| crystal | case | method | remark | result |
|---|---|---|---|---|
| reaction Ru(cyclo[C(CHCH3)CHCHCHCH])(dmpd)* → Ru(dmpd)* + cyclo[C(CHCH3)CHCHCHCH]* on Ru(10-11) | dmpd: 2,4-dimethylpentadienyl | optB88-vdW//rev-vdW-DF2 | the same calculation in rev-vdW-DF2 missed its lab check; close to its periodic image, so may depend on the cell's size; the barrier may be too low, as DFT didn't follow the whole path; the saddle is mainly another motion than the bond's breaking | energy barrier for the surface reaction from the adsorbed initial state 0.45 eV |
| N2(ads) → 2 N(ads) on Mo(111) | - | r²SCAN+rVV10//rev-vdW-DF2 | the same calculation in rev-vdW-DF2 missed its lab check | energy barrier for the surface reaction from the adsorbed initial state 0.21 eV; transition-state level on the energy profile, with the gas-phase reactant as zero -1.34 eV |